Calculated properties

AM05 run on LaPtSbO₆ [P3̄1m, trigonal] (remark: doubtful: it includes the strain energy of another functional's geometry) finished: formation enthalpy = -1.66 eV per atom
GGA-PBEsol run on Fe₉Al₂Ga [P3̄m1, trigonal] finished: formation enthalpy = -0.16 eV per atom
LAK run on MoTlF₆ [Fm3̄m, cubic] (remark: doubtful: it includes the strain energy of another functional's geometry) finished: formation enthalpy = -2.63 eV per atom
PET-MAD-S 1.6 (machine-learned potential) run on SrCaSnP₂ [Cmc2₁, orthorhombic] finished: formation enthalpy = -0.96 eV per atom
PET-MAD-S 1.6 (machine-learned potential) run on BaSF [C2/m] finished: formation enthalpy = -2.99 eV per atom
GGA-PBEsol run on ZrGe₅P₈ [I4̄, tetragonal] finished: formation enthalpy = 0.00 eV per atom
MACE-MPA-0 (machine-learned potential) run on HfSiCSn [Pmm2, orthorhombic] finished: formation enthalpy = 0.47 eV per atom
HSE run on K2PdS2 [Immm] (remark: doubtful: it includes the strain energy of another functional's geometry) finished: formation enthalpy = -1.04 eV per atom
PET-MAD-S 1.6 (machine-learned potential) run on PbSiP₂ [I4̄2d, tetragonal] finished: formation enthalpy = -0.05 eV per atom
GGA-PBEsol run on Sn₃Bi [I4̄2d, tetragonal] finished: formation enthalpy = -0.01 eV per atom
TPSS run on Y2Ga2Ge2N [I4/mmm] (remark: doubtful: it includes the strain energy of another functional's geometry) finished: formation enthalpy = -0.59 eV per atom
PET-OMat-S (machine-learned potential) run on Ti₂WCo₃AlGe₂ [Pm, monoclinic] finished: formation enthalpy = -0.32 eV per atom
GGA-PBEsol run on In₂LaPt [Cmcm, orthorhombic] finished: formation enthalpy = -0.78 eV per atom
BLYP run on VIr4Pd3 [I4/mmm] (remark: doubtful: it includes the strain energy of another functional's geometry) finished: formation enthalpy = -0.03 eV per atom
BLYP run on Ba₃Al₂Se₆ [I4/mmm, tetragonal] (remark: doubtful: it includes the strain energy of another functional's geometry) finished: formation enthalpy = -1.53 eV per atom
GGA-PBEsol run on Y5ScPt3Pd3 [Imm2] finished: formation enthalpy = -1.02 eV per atom
r²SCAN run on Ag₂MgGeSe₂Te₂ [P1, triclinic] (remark: doubtful: it includes the strain energy of another functional's geometry) finished: formation enthalpy = -0.33 eV per atom
GGA-PBEsol run on palmierite-type Ba3Nb2O8 [R-3m] finished: formation enthalpy = -3.01 eV per atom
HSE run on GeSi2C2Sn [I-4m2] finished: formation enthalpy = 0.48 eV per atom
MACE-MPA-0 (machine-learned potential) run on In₂NbBr₆ [C2/m, monoclinic] finished: formation enthalpy = -0.97 eV per atom
r²SCAN run on Ni5Cu3 [Cmmm] finished: formation enthalpy = 0.06 eV per atom
HSE run on Mg₇Sn [P6̄m2, hexagonal] (remark: doubtful: it includes the strain energy of another functional's geometry) finished: formation enthalpy = -0.05 eV per atom
r²SCAN run on Mg3CdHf4Co6 [Pm] finished: formation enthalpy = 0.07 eV per atom
HSE run on Sc₃Pd₂Zn₃Ga [P6̄, hexagonal] finished: formation enthalpy = -0.72 eV per atom